Interstitial Cu in monoclinic HfO2 (P21/c) (net spin 1 μB at charge 0 and 0 μB at charge -1) was studied in DD-r²SCAN (remark: one charge is never the lowest (negative U); such barriers missed their lab check, and real ones can be far lower), where its classical electron capture barrier at charge 0 from the configuration coordinate diagram equals 0.04 eV and its activation barrier for capture of an electron at charge 0, Marcus model equals 0.02 eV.